Calculated properties

According to RPBE, an O vacancy near the interface of SiO₂ on both polar faces of 4H-SiC (3.1 Å into the amorphous SiO2 from interface 1, the Si face, (0001), of 4H-SiC against SiO2, total charge 0, reaction: Si-Si + H2O → Si-OH + H-Si) (remark: one path at one site in one model; not checked against measurements) has an energy of the initial state relative to the neutral site alone and H2O in the gas of 0.49 eV and an energy of the final state relative to the neutral site alone and H2O in the gas of -0.10 eV.
According to hybrid DFT (HSE06), a regular Si-Si bond near the interface of SiO2 on Si(001) (0.2 Å into the amorphous SiO2 from interface 2, total charge 0, reaction: Si-Si + H2O → Si-OH + H-Si) (remark: one path at one site in one model; the bonds that change differ from those named; an end point may not be fully relaxed; not checked against measurements) has an energy of the initial state relative to the neutral site alone and H2O in the gas of 0.04 eV, an energy of the transition state relative to the neutral site alone and H2O in the gas of 2.42 eV and an energy of the final state relative to the neutral site alone and H2O in the gas of 0.48 eV.
At the DFT (r2SCAN) level, a regular Ge-Ge bond near the interface of GeO2 on Ge(001) (1.1 Å into the Ge from interface 1, total charge 0, reaction: Ge-Ge + H2O → Ge-OH + H-Ge) (remark: one path at one site in one model; an end point may not be fully relaxed; not checked against measurements) shows an energy of the initial state relative to the neutral site alone and H2O in the gas of -0.17 eV, an energy of the transition state relative to the neutral site alone and H2O in the gas of 2.36 eV and an energy of the final state relative to the neutral site alone and H2O in the gas of 1.36 eV.
According to hybrid DFT (HSE06), regular Zn-O bonding site near the all-amorphous interface of Al₂O₃ on InGaZn₄O₇ (0.2 Å into the amorphous Al2O3 from interface 1, total charge 0, reaction: Zn-O + H2O → Zn-OH + H-O) (remark: one path at one site in one model; not checked against measurements) has an energy of the initial state relative to the neutral site alone and H2O in the gas of 0.69 eV, an energy of the transition state relative to the neutral site alone and H2O in the gas of 2.15 eV and an energy of the final state relative to the neutral site alone and H2O in the gas of 0.86 eV.